Q: What does r²SCAN give for Y<sub>2</sub>Mg<sub>3</sub>Ru<sub>2</sub> (C2/m)?
A: The number of 4d electrons per yttrium atom in filled states is 2.1, the Y 4d-band center vs. E<sub>F</sub> (occupied states) is -1.88 eV, the number of 4d electrons per ruthenium atom in filled states is 7.7 and the Ru 4d-band center vs. E<sub>F</sub> (occupied states) is -1.98 eV.

Task: estimate the r²SCAN+rVV10 shifted to the HSE06 gap result for Rb<sub>3</sub>ZnBr<sub>5</sub> (Pnma).
Answer: RI at 589 nm (along a) 1.73, refractive index n<sub>b</sub> at 589 nm 1.75 and refractive index along the c axis at 589 nm 1.74
In experiments on Rb3ZnBr5 (phase not stated), the refractive index is 1.656 (at 589 nm).

Task: estimate the r²SCAN result for YPt<sub>6</sub>Ga<sub>4</sub> (P-6m2).
Answer: imaginary part of the interband dielectric function at 0.5 eV 50, imaginary part of the interband dielectric function at 0.75 eV 30, imaginary part of the interband dielectric function at 1 eV 22, imaginary part of the interband dielectric function at 1.25 eV 29, imaginary part of the interband dielectric function at 1.5 eV 24 and imaginary part of the interband dielectric function at 2 eV 21

Q: What does r²SCAN+rVV10 give for C16H14Cl2N2 (P-1)?
A: The electron mass 18° off the [110] direction is 2.2 m_0, the m<sub>e</sub>* (23° from [001]) is 3.3 m_0 and the effective electron mass at 26° to the a* axis is 7.8 m_0.

Q: What does r²SCAN with spin–orbit coupling give for potassium hexaiodotellurate (P2<sub>1</sub>/c)?
A: The SOC-induced valence-band spin splitting is 0.00 meV, the valence-band linear Rashba/Dresselhaus spin-splitting coefficient is 0.00 eV Å, the CB spin splitting is 0.00 meV and the conduction-band spin-splitting coefficient α is 0.00 eV Å.

Q: What does r²SCAN give for SrCuGa<sub>4</sub> (Cmcm)?
A: The color coordinate L* is 88, the CIELAB a* is 0.00, the CIELAB b* is 3 and the chroma C* is 3.

Q: What does r²SCAN give for Zr<sub>4</sub>InGaC<sub>2</sub> (P-6m2)?
A: The number of 4s electrons per gallium atom in filled states is 1.3, the Ga 4s-band center vs. E<sub>F</sub> (occupied states) is -5.62 eV, the number of 4p electrons per gallium atom in filled states is 2.2, the Ga 4p-band center vs. E<sub>F</sub> (occupied states) is -1.73 eV, the number of 2p electrons per carbon atom in filled states is 3.3 and the C 2p-band center vs. E<sub>F</sub> (occupied states) is -3.12 eV.

Q: What does r²SCAN+rVV10 give for C<sub>3</sub>H<sub>5</sub>BrN<sub>2</sub>O (P2<sub>1</sub>/c)?
A: The G-modulus is 6.0 GPa, the tensile modulus is 15.9 GPa, the Poisson's coefficient ν is 0.33, the crystal density is 2.09 g/cm3, the bulk modulus of elasticity is 15.0 GPa and the universal anisotropic index is 2.9.

Task: estimate the r²SCAN result for Co2Zn (P-3m1).
Answer: computed band gap E<sub>g</sub> 0.00 eV

Q: What does r²SCAN give for Cu<sub>2</sub>SF (R-3m)?
A: The Fermi-level density of states is 0.62 per eV per atom.

Task: estimate the r²SCAN+rVV10 result for monoclinic CeLa$_{2}$Se$_{6}$Tl$_{3}$ (C2/m).
Answer: minimum Ce–Se interatomic distance 2.98 Å, minimum La–Se interatomic distance 3.01 Å and minimum Tl–Se interatomic distance 3.32 Å

Q: What does r²SCAN+rVV10 give for Ba<sub>3</sub>Ag<sub>2</sub>Zn<sub>2</sub>P<sub>4</sub> (P-3m1)?
A: The color coordinate L* is 70, the CIELAB a* is -3, the CIELAB b* is 4 and the chroma C* is 5.

Q: What does r²SCAN+U give for FeTiTaO<sub>6</sub> (P4<sub>2</sub>nm)?
A: The electron effective mass m<sub>n</sub>* (density of states) is 12 m_0, the N<sub>c</sub> at 300 K is 1.1e+21 cm⁻³, the separation between the lowest conduction band and the next one of the same spin is 0.00 eV, the effective mass of a hole (m*<sub>h</sub>) is 2.0 m_0, the m<sub>h</sub>* (DOS) is 2.0 m_0 and the effective density of states in the valence band at 300 K is 7.1e+19 cm⁻³.

Task: estimate the r²SCAN result for SrAlH<sub>5</sub> (Pbcm).
Answer: energy separation between the two highest valence bands 0.55 eV

Task: estimate the r²SCAN+rVV10 result for germanium monoselenide (I4/m).
Answer: average Bader volume per Ge atom 21.8 Å³ and average Bader volume per Se atom 28.9 Å³

Q: What does r²SCAN+U give for Sr<sub>2</sub>Pb<sub>2</sub>Cu<sub>2</sub>RuO<sub>8</sub>Cl (P4/mmm)?
A: The formation energy from the elements is -1.71 eV/atom.

Task: estimate the r²SCAN result for ScSi2 (I41/amd).
Answer: K<sub>0</sub> 93 GPa

Task: estimate the r²SCAN+rVV10 shifted to the HSE06 gap result for LiBaSbCl<sub>6</sub> (P312).
Answer: long-wavelength limit of the optical refractive index n<sub>∞</sub> 1.90, electronic part of the relative permittivity (ε<sub>el</sub>) 3.63, index of refraction n for 589 nm light 1.97, Δn(λ → ∞) 0.014, Δn at 589 nm 0.016 and V<sub>d</sub> 18

Q: What does r²SCAN+U give for K<sub>2</sub>NaV<sub>3</sub>F<sub>12</sub> (R-3)?
A: The spacing between the uppermost valence band and the next one of like spin is 0.00 eV.

Q: What does r²SCAN give for Rh4CuGe2 (R-3m)?
A: The computed band gap E<sub>g</sub> is 0.00 eV.

Task: estimate the r²SCAN+rVV10 result for monoclinic ordered Rb$_{0.5}$K$_{1.5}$InBr$_{3}$ (C2/m).
Answer: average Bader volume per Rb atom 28.6 Å³, average Bader volume per K atom 21.9 Å³, average Bader volume per In atom 32.9 Å³ and average Bader volume per Br atom 45.3 Å³

Q: What does r²SCAN give for SrYCu<sub>10</sub> (Pmmm)?
A: The average Bader volume per Sr atom is 17.4 Å³, the average Bader volume per Y atom is 15.2 Å³ and the average Bader volume per Cu atom is 14.8 Å³.

Task: estimate the r²SCAN result for NiRhZn<sub>2</sub> (Fm-3m).
Answer: minimum Ni–Zn interatomic distance 2.53 Å and minimum Rh–Zn interatomic distance 2.53 Å

Q: What does r²SCAN+U give for cobalt metastannate (R3c)?
A: The site-averaged Co spin moment (incl. induced contributions) is 3 Bohr magnetons.

Q: What does r²SCAN+rVV10 give for Tl<sub>2</sub>InPaTe<sub>4</sub> (P2/m)?
A: The intraband plasma frequency is 1.76 eV, the √⟨v_F²⟩ is 3.47 ×10⁵ m/s, the resistivity–mean free path product (ρλ) is 58.6 ×10⁻¹⁶ Ω m², the ω<sub>p</sub>,min is 0.90 eV, the Drude plasma energy (maximum over directions) is 2.52 eV and the ρλ product along the best axis is 29.0 ×10⁻¹⁶ Ω m².

Task: estimate the r²SCAN result for La<sub>2</sub>AgGa<sub>10</sub> (I4/mmm).
Answer: number of 4s electrons per gallium atom in filled states 1.0, Ga 4s-band center vs. E<sub>F</sub> (occupied states) -6.88 eV, number of 4p electrons per gallium atom in filled states 2.1 and Ga 4p-band center vs. E<sub>F</sub> (occupied states) -3.73 eV

Task: estimate the r²SCAN+rVV10 result for Sr3Bi2 (R-3).
Answer: formation energy from the elements -1.12 eV/atom

Q: What does r²SCAN shifted to the HSE06 gap give for KNaCu<sub>2</sub>Se<sub>2</sub> (P-3m1)?
A: The computed absorption threshold measured from the band-gap energy is 0.01 eV, the direct optical absorption onset E<sub>onset</sub> at 10 μm⁻¹ is 2.29 eV, the optical absorption coefficient for vertical transitions at a wavelength of 589 nm is 7.4 per μm and the ideal solar cell efficiency for a 0.5 μm thick absorber with direct absorption only is 32.5 %.

Task: estimate the r²SCAN result for Y<sub>2</sub>Zn<sub>17</sub> (R-3m).
Answer: color coordinate L* 82, CIELAB a* 1, CIELAB b* -6 and chroma C* 6

Q: What does r²SCAN give for Hf<sub>4</sub>C<sub>2</sub>TeS (P-6m2)?
A: The K<sub>0</sub> is 164 GPa.

Task: estimate the r²SCAN result for Mg<sub>4</sub>In<sub>15</sub>Sn (P4/mmm).
Answer: intraband plasma frequency 6.97 eV, √⟨v_F²⟩ 11.1 ×10⁵ m/s, resistivity–mean free path product (ρλ) 11.9 ×10⁻¹⁶ Ω m², ω<sub>p</sub>,min 6.40 eV, Drude plasma energy (maximum over directions) 7.24 eV and ρλ product along the best axis 11.0 ×10⁻¹⁶ Ω m²

Task: estimate the r²SCAN result for K<sub>2</sub>SnF<sub>6</sub>·H<sub>2</sub>O (Fddd).
Answer: effective mass of electrons 0.74 m_0